Calculated properties

crystal	space group	method	remark	enthalpy of mixing ΔH_mix from the I4/mmm end members RuRh8 and RuCo8 [meV/atom]
Co4Rh4Ru	Cm	r2SCAN	doubtful: it includes the strain energy of another functional's geometry	80.57